According to r2SCAN meta-GGA, an O atom (bonded to 4 In; 3.80 Å from the defect) at interstitial H (charge -1; as a hydroxyl; nearest metals In at 2.5 Å, In at 2.8 Å, In at 2.8 Å, In at 3.1 Å and In at 3.4 Å) in amorphous indium-zinc oxide (2:1 In:Zn) (remark: such values missed their lab check; a learned potential made the glass; metals trap two of the electrons, and in HSE06 such forms are almost never as stable as charge +1; includes a lasting rearrangement of the glass) has a ¹⁷O quadrupolar coupling constant C_Q of 1.94 MHz and an electric field gradient asymmetry parameter of 0.38. At the HSE06 on r2SCAN geometries level, an O atom (bonded to 1 In, 2 Ga and 1 Zn; 3.66 Å from the defect) at interstitial H (charge +1; as a hydroxyl; nearest metals Ga at 2.4 Å, Zn at 2.5 Å, Zn at 2.8 Å, Zn at 2.9 Å and Zn at 2.9 Å) in amorphous In-Ga-Zn-O (In:Ga:Zn = 1:3:2) (remark: such values missed their lab check; a learned potential made the glass) shows a ¹⁷O quadrupolar coupling constant C_Q of 3.07 MHz. At the r2SCAN meta-GGA level, an O atom (bonded to 2 In and 1 Ga; 2.91 Å from the defect) at an O vacancy holding two H (charge +2; as one H on metal and a hydroxyl; the missing O was bonded to 3 In; nearest metals In at 2.0 Å, In at 2.2 Å, In at 2.2 Å, Ga at 3.0 Å and Zn at 3.1 Å) in amorphous In-Ga-Zn-O (In:Ga:Zn = 4:2:3) (remark: such values missed their lab check; a learned potential made the glass) shows a ¹⁷O quadrupolar coupling constant C_Q of 4.51 MHz and an electric field gradient asymmetry parameter of 0.62. According to HSE06 on r2SCAN geometries, an O atom (bonded to 2 In and 2 Zn; 3.64 Å from the defect) at interstitial H (charge -1; as a hydroxyl; nearest metals Zn at 2.5 Å, Ga at 2.8 Å, In at 2.8 Å, In at 3.0 Å and In at 3.0 Å) in amorphous In-Ga-Zn-O (In:Ga:Zn = 2:1:1) (remark: such values missed their lab check; a learned potential made the glass; it may ionize in a larger cell; metals trap two of the electrons, and in HSE06 such forms are almost never as stable as charge +1) has a ¹⁷O quadrupolar coupling constant C_Q of -1.74 MHz. According to LAK on r2SCAN geometries, an O atom (bonded to 2 In and 2 Ga; 3.77 Å from the defect) at an O vacancy holding one H (charge -1; as H on metal; the missing O was bonded to 2 In and 2 Ga; nearest metals Ga at 1.9 Å, Ga at 2.4 Å, In at 2.5 Å, In at 2.6 Å and In at 2.7 Å) in amorphous indium-gallium oxide (1:2 In:Ga) (remark: such values missed their lab check; a learned potential made the glass; metals trap two of the electrons, and in HSE06 such forms are almost never as stable as charge +1) has a ¹⁷O quadrupolar coupling constant C_Q of -1.79 MHz. According to HSE06 on r2SCAN geometries, an O atom (bonded to 3 In and 1 Zn at 1.95 to 2.64 Å) in amorphous In-Ga-Zn-O (In:Ga:Zn = 2:1:2) (pristine structure from quench run 4) (remark: such values missed their lab check; a learned potential made the glass) has a ¹⁷O quadrupolar coupling constant C_Q of 2.94 MHz. According to r2SCAN meta-GGA, an O atom (bonded to 2 Ga and 1 Zn; 3.58 Å from the defect) at interstitial H (charge -1; as H on metal; nearest metals Ga at 1.5 Å, Zn at 2.2 Å, Zn at 2.3 Å, Zn at 2.9 Å and Zn at 3.4 Å) in amorphous Ga-Zn oxide (Ga:Zn = 1:2) (remark: such values missed their lab check; a learned potential made the glass; usually not the lowest form at this charge) has a ¹⁷O quadrupolar coupling constant C_Q of 5.10 MHz and an electric field gradient asymmetry parameter of 0.61. At the r2SCAN meta-GGA level, an O atom (bonded to 3 In and 1 Zn; 2.85 Å from the defect) at an O vacancy (charge 0; the missing O was bonded to 3 In and 1 Ga; nearest metals Ga at 1.6 Å, In at 1.8 Å, In at 2.4 Å, In at 2.7 Å and In at 3.4 Å) in amorphous In-Ga-Zn-O (In:Ga:Zn = 3:1:1) (remark: such values missed their lab check; a learned potential made the glass) shows a ¹⁷O quadrupolar coupling constant C_Q of 2.09 MHz and an electric field gradient asymmetry parameter of 0.42.